DFT results

ordered In0.5Al0.5P0.5As0.5 (P3m1), -3% uniaxial strain along [1-100]
functional: N12
volume: 23.2 Å³ per atom

F6 Y1 Zr1 (Fm-3m), +1% uniaxial strain along [110]
functional: r²SCAN
volume: 19.7 Å³ per atom

S2 Se4 Ti1 Zr2 (C2/m)
functional: r²SCAN+D3(BJ)
volume: 23.4 Å³ per atom

F1 S1 Sc1 (Pnma)
functional: PET-OMat-S+D3(BJ) (machine-learned potential)
volume: 16.0 Å³ per atom